Computed values

Compound	System	Functional	Remark	¹⁷O quadrupole coupling constant (C_Q) [MHz]
reduced-density amorphous InGaZnO<sub>4</sub> (ρ = 5.53 g cm⁻³)	O atom (bonded to 1 In, 1 Ga and 1 Zn; 2.56 Å from the defect) at an O vacancy holding two H (charge 0; as two H on metals; the missing O was bonded to 2 In, 1 Ga and 1 Zn; nearest metals Ga at 1.7 Å, Zn at 2.1 Å, In at 2.5 Å, In at 2.8 Å and Ga at 2.9 Å)	HSE06 on r2SCAN geometries	such values missed their lab check; a learned potential made the glass	6.15